formula; space group; system; theory; remark; result
CH2C(CH2)NCCH2* dissociation into CH2CNCCH2* and CH2* on the Co/Si-terminated CoSi2(110) surface; -; -; RPBE//rev-vdW-DF2; -; activation barrier from the adsorbed reactant 1.42 eV
SiI3OH* dissociation to SiI3* and OH* on the silicon-terminated hexagonal MoSi2(10-11) surface; -; -; harmonic transition-state theory on RPBE//rev-vdW-DF2; "the surface itself rearranges; the reactant is unbound in this method, so this means little"; "log10 of the forward rate constant in s⁻¹ (200 °C) -2.3; log10 of the forward rate constant in s⁻¹ (300 °C) 0.2; log10 of the forward rate constant in s⁻¹ (400 °C) 2.0"
chlorinated rutile TiO2(110), with 2.6 terminal Cl and 2.6 bridging Cl per nm²; -; F atom (bonded to 2 Ti of the surface) of reacted F2 (split into 2 × F (on Ti)), coverage 0.87 per nm²; r²SCAN on r²SCAN+rVV10 geometries; other products may be lower; "Bader charge of F (ground state) -0.70 e; Bader charge of F (with the core hole, counting its charge) -0.01 e; adsorbate's gain of Bader electrons with the core hole (which overstates the charge transfer) 0.29"
γ-InSe; R3m; point defect Cr(i), at the chemical-potential limit giving the lowest formation energy, Δμ(Cr) = -0.2 eV (elemental reference); r²SCAN+rVV10 with HSE06 band edges; "a lower state may be missing; not checked against measurements"; "formation energy with Fermi level at valence band top (charge +2) 0.28 eV; formation energy with Fermi level at valence band top (charge +1) 0.51 eV; formation energy with Fermi level in mid gap 1.09 eV"
unsupported orthorhombic GeO2(100) film (α-PbO2 type, Pbcn, 2 cation layers); -; indices based on a 4.3 × 5.3 × 4.8 Å unit cell, bare surfaces; r²SCAN+rVV10; "not checked against measurements; the film left that phase as it relaxed, and what it became depends on the search"; "mean bond length of O bound to 2 cations (at the surface) 1.75 Å; mean Bader charge of O bound to 2 cations (at the surface) -1.18 e; mean bond length of O bound to 3 cations (at the surface) 1.91 Å; mean Bader charge of O bound to 3 cations (at the surface) -1.28 e"
freestanding ZrO2 membrane with (111) faces and 6 cation layers, derived from the monoclinic P21/c polymorph; -; adsorbate-free, 2 Al substituted for Zr and 1 O removed per 49 Å² cell, Al one cation layer below the outermost; PBEsol on r²SCAN+rVV10 geometries; the same calculation in r2SCAN+rVV10 missed its lab check; segregation energy from the film's middle (negative if favorable) -0.383 eV per Al
diamond cubic Si; -; Sn(Si)–Cu(i) pair, charge 0, spin 1/2, about C2v symmetry, nucleus: Si with 4 Si at 2.36 to 2.38 Å and 1 Cu at 2.77 Å, 2.77 Å from the atom with the most spin; DD-PBE0 on HSE06 geometries; "probably depends on the cell's size; the isotropic part lacks core polarization"; "isotropic ²⁹Si hyperfine coupling a -27.9 MHz; axial ²⁹Si hyperfine coupling b (A∥ = a + 2b) -0.24 MHz"
the aqueous cleavage of the Ti-O bond of Ti(OH)3-OSi(OH)3 (a cluster model of a silicate of Ti) by OH⁻; -; 3 further explicit waters, etchant at 1 mol/L, hydrolysis; LC-ωPBE-D3(BJ)/SMD//B3LYP-D4; "this method missed its lab check; the vibrations don't confirm a saddle; the metal has fewer neighbors than in many solids, so may react far more easily than its film; the metal may hold too few waters; ωB97M-V's barriers on metals are below measured ones; forms with a further bridge, which can be much lower, were left out"; "Gibbs energy barrier at 25 °C (largest rise from the reactants or any minimum reached first) 34.3 kJ/mol; log10 of the Eyring rate per bond in s⁻¹ (25 °C, 1 mol/L of etchant) 6.8"
gaseous Pt2(CO)2Cl4 in the saturated vapor over solid Pt2(CO)2Cl4; -; molecular crystal, SG P42/m, 2 f.u./primitive cell; rev-vdW-DF2; "this method missed its lab check on differences between like compounds; melting and decomposition are ignored; this method overstates metal-organics' vapor pressures, on average over tenfold; this functional's sublimation energies depend on the pseudopotentials"; mole fraction (at the temperature where the vapor pressure is 1 Torr) 1
elementary step Al(CH3)3Cl* → Al(CH3)3* + Cl* on the Al/Cu-terminated η2-CuAl(001) surface, with cell axes ordered b < c < a; -; -; optB88-vdW//rev-vdW-DF2; this method puts whole depositions too far uphill; reaction energy (each species adsorbed separately) -0.20 eV
polar orthorhombic (Pca21) Hf0.5Zr0.5O2 with Gd on 12.5% of the cation sites and compensating vacancies on 3.12% of the O sites; -; clamped to the polar phase's (111) plane at 0% biaxial strain, in its own lowest orientation, one quasi-random Hf14Zr14Gd4O62 cell; r²SCAN; not checked against measurements; energy relative to the polar Pca21 film 0.0 meV per formula unit
Al(C2H5)2 on Al/Ru-terminated RuAl(110); -; -; rev-vdW-DF2; this method missed its lab check; formation energy (against Al(s), CH4(g) and H2(g)) 0.92 eV
alpha-Al2O3; R-3c; Zn(Al)–Zn(Al) pair, most stable geometry for each charge state; r²SCAN; "the supercell may bias an open shell's anisotropy; not checked against measurements"; "slope of the formation energy with tensile biaxial strain in the (001) plane (charge 0) -216 meV/%; slope of the formation energy with tensile strain under uniaxial stress along [100] (charge 0, minimum over orientations) -84 meV/%; slope of the formation energy with tensile strain under uniaxial stress along [100] (charge 0, maximum over orientations) -71 meV/%"
a-InGaO (In:Ga = 1:5); -; "O atom (neighbours Ga at 1.84 Å (which has 4 O), Ga at 1.85 Å (4 O), Ga at 1.97 Å (5 O); 2.57 Å from the defect) at an O vacancy holding one H (charge +1; as H on metal; the missing O was bonded to 3 Ga; nearest metals Ga at 2.0 Å, Ga at 2.1 Å, Ga at 2.2 Å, In at 3.5 Å and In at 3.7 Å)"; LAK ΔSCF on r²SCAN geometries; "not checked against measurements; a learned potential made the glass; without the cell's charged background, about 0.2 eV higher per unit of positive charge"; core-level O 1s binding-energy shift (relative to its element's mean in the defect-free film) 0.60 eV
anatase TiO2 with 2 Ti replaced by W and 1 Ti vacancy per 16 f.u.; -; energetically preferred among sampled configurations, mechanically free, C2 structure, axes a ≤ b of the anatase parent cell; PBEsol; the same calculation in PBEsol on the r2SCAN+rVV10 structure missed its lab check; "optical permittivity along a 6.51; optical permittivity along b 6.51; optical permittivity along c 5.91"
clean GaAs(110) surface under −3.0% in-plane strain; -; neutral Zn atom on Ga's site, 1.27 nm² supercell; HSE06-D3(BJ)//r²SCAN+rVV10; "r2SCAN+rVV10 missed its lab check; its electronic state is in doubt"; "segregation energy from the sixth atomic layer to the top atomic layer (negative if favourable) -0.03 eV; segregation energy from the sixth atomic layer to the second atomic layer (negative if favourable) -0.01 eV; segregation energy from the sixth atomic layer to the third atomic layer (negative if favourable) 0.02 eV; segregation energy from the sixth atomic layer to the fourth atomic layer (negative if favourable) -0.01 eV"
AlN(10-10) passivated with one NH2 group on every outermost Al and one H atom on every outermost N; -; band of the symmetric N-H stretch of hydrogen-bonded NH2 bonded to Al and Hf (one mode per cell) at the reacting site after the step N-H* + N-Hf(NH2)3* → (N)2Hf(NH2)2* + NH3 (earlier: HfCl4 binds at N-H and loses Cl as HCl, then NH3 replaces the grafted group's Cl with NH2, releasing HCl (three times)), 0.9 nm² surface cell; PBEsol; the product may have lower forms; harmonic wavenumber 3158 cm-1
amorphous multicomponent oxide with In, Ga and Zn cations in a mole ratio of 4:1:1; -; O atom (bonded to 4 In at 2.03 to 2.58 Å), melt-quench model no. 6, without defects; LAK on r²SCAN geometries; "such values missed their lab check; a learned potential made the glass"; quadrupole coupling C_Q of ¹⁷O 2.09 MHz
sphalerite-type AlN with Mg and Ge occupying 16.7% and 16.7% of the cation sublattice, respectively; -; stress-free, Al32Mg8Ge8N48 SQS supercell, one configuration; HSE06 on r²SCAN+rVV10 geometries; not checked against measurements; energy relative to the wurtzite phase 25.3 meV per formula unit
Sc single atom + 2 V_Se (adjacent, both top layer) in free-standing 1H-WSe2 monolayer; -; -; HSE06+rVV10 on r²SCAN+rVV10 geometries; not checked against measurements; "barrier to pass through the sheet from where it lands (from above) 3.49 eV; barrier to pass through the sheet from where it lands (from below) 1.01 eV"
the reaction SiH3CH3* → CH3* + SiH3* on Si-terminated tetragonal WSi2(112) precovered with 18.5 W per nm²; -; 1.24 nm² cell; harmonic transition-state theory on RPBE//rev-vdW-DF2; "an adsorbed state may be short-lived; it may split as it lands; the layer is metastable; only an estimate, as no saddle converged; further bonds break past the saddle"; "log10 of the forward rate constant in s⁻¹ (200 °C) 10.8; log10 of the forward rate constant in s⁻¹ (300 °C) 11.0; log10 of the forward rate constant in s⁻¹ (400 °C) 11.2"
a-Ga2O3; -; O atom (bonded to 3 Ga at 1.91 to 1.94 Å), melt-quench model no. 5, without defects; LAK on r²SCAN geometries; "such values missed their lab check; a learned potential made the glass"; quadrupole coupling C_Q of ¹⁷O 5.46 MHz
reaction Rh(acac)(cod)* → Rh(cod)* + acac* on Rh(211) precovered with 7.3 CO per nm²; -; 1.78 nm² cell, acac: acetylacetonate, cod: 1,5-cyclooctadiene; harmonic transition-state theory on RPBE//rev-vdW-DF2; "no saddle, and the path may rise further; may be too fast, as any rise to the separated fragments isn't counted; the reactant is unbound in this method, so this means little"; "log10 of the forward rate constant in s⁻¹ (200 °C) 6.8; log10 of the forward rate constant in s⁻¹ (300 °C) 7.8; log10 of the forward rate constant in s⁻¹ (400 °C) 8.5"
Cl adsorbed on clean In0.5Ga0.5As(110), coverage 5.5 nm⁻²; -; reaction HCl(g) → Cl(surface) + 1/2 H2(g), 1.46 nm² supercell; r²SCAN+rVV10; "this method missed its lab check on metals; a rebuilt layer, which a real surface needn't reach; the alloy is an ordered stand-in"; mean reaction energy (from zero up to this coverage) -1.00 eV
CH3CH(CH3)OH* dissociation to CH3C(CH3)OH* + H* on F/Ru(0001) with 11.8 F atoms/nm²; -; supercell area of 1.02 nm²; rev-vdW-DF2; "the barrier may be too high, as the path starts above the reactants' lowest state; the barrier may be too low, as DFT didn't follow the whole path"; "C-H distance in the transition state (breaking bond) 1.53 Å; magnitude of the transition state's imaginary frequency (rigid slab) 544 cm-1; net Bader charge on the adsorbate in the transition state 0.50 e; zero-point correction to the forward barrier -0.16 eV"
rutile SnO2; P42/mnm; C on O's site, net spin 1 μB at charge +5 and 0 μB at charge +4, in a metastable form at charge +4; DD-r²SCAN; "it has rearranged away from the named sites; one charge is never the lowest (negative U); the same atoms are lower as another defect; an unsure charge correction"; "transition level above valence band (+5/+4) 1.94 eV; transition level below conduction band (+5/+4) 2.05 eV"
gas-phase dissociative electron attachment e⁻ + MoO2H(iPr-amd) → MoO2(iPr-amd) + H⁻; -; iPr-amd: N,N'-diisopropylacetamidinato; B2GP-PLYP-D3(BJ)//ωB97X-D3(BJ); not checked against measurements; thermochemical threshold energy at 0 K 1.99 eV
amorphous In-Ga-Zn oxide (In:Ga:Zn = 1:4:1); -; "Zn atom (neighbours O at 1.88, 1.93, 2.07 and 2.08 Å; nearest metal Ga at 2.85 Å; 2.22 Å from the defect) at an O vacancy (charge +2; the missing O was bonded to 1 In, 2 Ga and 1 Zn; nearest metals Ga at 1.9 Å, Zn at 2.2 Å, In at 2.3 Å, Ga at 2.4 Å and Ga at 3.5 Å)"; HSE06 ΔSCF on r²SCAN geometries; "not checked against measurements; a learned potential made the glass; includes a lasting rearrangement of the glass; without the cell's charged background, about 0.2 eV higher per unit of positive charge"; core-level Zn 2p binding-energy shift (relative to its element's mean in the defect-free film) 0.16 eV
gaseous RhO3; -; name: rhodium trioxide; G0W0@ωB97X-D3(BJ)//ωB97X-D3(BJ); "not checked against measurements; spin-contaminated"; "binding energy of occupied level 1 (counted from the highest, with levels of like energy grouped) 11.3 eV; binding energy of occupied level 2 (counted from the highest, with levels of like energy grouped) 11.4 eV; binding energy of occupied level 3 (counted from the highest, with levels of like energy grouped) 12.3 eV; binding energy of occupied level 4 (counted from the highest, with levels of like energy grouped) 12.6 eV; binding energy of occupied level 5 (counted from the highest, with levels of like energy grouped) 13.0 eV; binding energy of occupied level 6 (counted from the highest, with levels of like energy grouped) 13.4 eV"
hydroxylated hexagonal La2O3(0001), with 10.0 OH per nm²; -; reaction OH* + NH3 → NH2* + H2O (surface group's replacement), 1.20 nm² cell; r²SCAN+rVV10; the saddle covers only a later part of the step; "zero-point correction to the activation barrier (from the adsorbed state) -0.14 eV; zero-point correction to the transition-state energy (relative to the separated reactants) -0.04 eV"
the product complex of the gas-phase ligand exchange CrO2Cl2 + AlI3 → CrO2ClI + AlClI2; -; singlet; ωB97M-V//ωB97X-D3(BJ); not checked against measurements; enthalpy at 298 K relative to the separated reactants -89.3 kJ/mol
beta-Si3N4; P63/m; vacancy of Si next to interstitial H, net spin 1 μB at charge 0 and 0 μB at charge -1; HISS; such values missed their lab check; emission width at 0 K (electron capture at charge 0) 0.70 eV